At the ωB97M-V//ωB97X-D3(BJ) level, gaseous TiCl3(OSiH3) (name: trichloro(siloxo)titanium) (remark: the ion is at best metastable) shows a change in the cation's energy on relaxing from the neutral's geometry of -0.63 eV.
At the r2SCAN with half a core hole level, an O atom (of a hydroxyl; neighbours Ga at 1.86 Å (which has 4 O), Zn at 1.91 Å (4 O); H at 1.005 Å; 1.0 Å from the defect) at interstitial H (charge +1; as a hydroxyl; nearest metals Zn at 2.4 Å, Ga at 2.5 Å, Zn at 2.6 Å, Zn at 2.8 Å and Zn at 2.9 Å) in amorphous multicomponent oxide with In, Ga and Zn cations in a mole ratio of 1:3:6 (spectrum broadened by 1 eV, photon energies calibrated using the experimental ZnO peak) (remark: such values missed their lab check; a learned potential made the glass) shows an onset of the O K-edge absorption (where the cross-section reaches 0.25 Mb) of 534.08 eV, a centroid of the O K-edge absorption (over 528 to 548 eV) of 540.66 eV, a peak energy of the O K-edge absorption (1st of 2 peaks) of 541.2 eV and a peak energy of the O K-edge absorption (2nd of 2 peaks) of 546.5 eV.
At the ωB97M-V//PBE0-D3(BJ) level, the gas-phase reaction ZnMe(NMe2) → Zn(NMe2) + Me (remark: this method missed its lab check) shows a bond dissociation enthalpy at 298 K of 320.5 kJ/mol, a Gibbs energy of reaction at 298 K and 1 bar of 276 kJ/mol, a Gibbs energy of reaction at 500 K and 1 bar of 243 kJ/mol and a Gibbs energy of reaction at 700 K and 1 bar of 210 kJ/mol.
According to HSE06-D3(BJ)//r2SCAN+rVV10, the reaction Ru(dmbd)(CO)2* + H2 → RuH(CO)2(dmbd·H)* on a-Al₂O₃ (OH coverage 7.2 nm⁻²) after Ru(dmbd)(CO)₃(g) → Ru(dmbd)(CO)₂(ads) + CO(g) (surface cell area 1.11 nm²) (remark: not checked against measurements; one patch of a glass that a learned potential made; the slab has a lower form) has a reaction energy (from the separated reactants to the adsorbed products) of -0.35 eV.
According to r2SCAN+rVV10//rev-vdW-DF2, the reaction AlH(acac)* → Al(acac)* + H* on Al-terminated θ-CuAl2(001) (acac: acetylacetonate) (remark: the same calculation in rev-vdW-DF2 missed its lab check; the surface itself rearranges) has an activation barrier from the adsorbed reactant of 1.02 eV.
At the DFT (r2SCAN) level, a Ga atom (bonded to 5 O; 3.49 Å from the defect) at interstitial H (charge +1; as a hydroxyl; nearest metals Ga at 2.3 Å, Ga at 2.6 Å, Ga at 2.6 Å, Ga at 2.7 Å and Ga at 2.9 Å) in amorphous indium gallium oxide with an atomic In:Ga ratio of 1:5 (remark: such values missed their lab check; a learned potential made the glass) shows a quadrupole coupling C_Q of ⁷¹Ga of 9.4 MHz and a field-gradient asymmetry η of 0.59.
At the r2SCAN+rVV10 level, the reaction O-AlMe2* + NH3 → O-AlMe(NH2)* + CH4 (co-reactant's ligand exchange; following O-H* + AlMe3 → O-AlMe2* + CH4; the grafted Al is bonded to one O and one OH of the surface) on α-cristobalite SiO2(101) with 4.9 single silanols per nm² (1.63 nm² cell) shows a Bader charge of the reacting O atom at the transition state of -1.55 e, a Bader charge of the reacting Al atom at the transition state of 2.49 e, a Bader charge of the reacting C atom at the transition state of -0.65 e and a Bader charge of the reacting N atom at the transition state of -1.34 e.
According to r2SCAN+rVV10, antipolar Pbca ZrO₂ co-doped with 6.25% Gd on the cation sublattice and 3.12% F on the anion sublattice (cell and ions relaxed to zero stress, single Zr₃₀Gd₂O₆₂F₂ SQS cell) has a volume per cation site of 34.13 Å³.
At the r2SCAN on HSE06 geometries level, the point defect V_O in rutile (titanium dioxide) (charge +1, spin 1/2, about Cs symmetry, nucleus: O with 3 Ti at 1.87 to 1.99 Å, 1.99 Å from the atom with the most spin) (remark: the defect's images may have set the spin's place; its structure isn't quite that of the measured centre; the sign means little, as η is near 1) shows a quadrupole coupling eQVzz/h of ¹⁷O of 1.01 MHz.
At the ωB97M-V/C-PCM//B3LYP-D4 level, hydrolytic Si–N scission by liquid H2O in a Si(NHSiH₃)₂F-NHSiH₃ cluster representing silicon nitride (associative reaction in pure water with 3 more waters included explicitly) (remark: this method missed its lab check; ωB97M-V's Si-N barriers are far below those from measured etch rates) shows a Gibbs energy barrier at 25 °C (largest rise from the reactants or any minimum reached first) of 76.4 kJ/mol and a log10 of the Eyring rate per bond in s⁻¹ (25 °C, in pure water) of -0.6.
According to DFT (LDA), the P21/c monoclinic phase of ZrO₂ with Nd dopants at 18.8% of cation sites and charge-neutralizing O vacancies at 4.69% of sites (cell and ions relaxed to zero stress, single Zr₂₆Nd₆O₆₁ SQS cell) has a mean static permittivity (at fixed strain) of 20.3, a lowest principal static permittivity (at fixed strain) of 17.9, a middle principal static permittivity (at fixed strain) of 20.5 and a highest principal static permittivity (at fixed strain) of 22.4.
At the rev-vdW-DF2 level, SiCl₂I₂ adsorbed on the Co/Si-terminated CoSi(100) surface (remark: an adsorbed state has a lower form, perhaps behind a barrier) shows a shortest bond from adsorbate I to surface Co of 2.57 Å, a longest Cl-Si bond length within the adsorbate of 2.06 Å and a Si-I bond length within the adsorbate of 2.52 Å.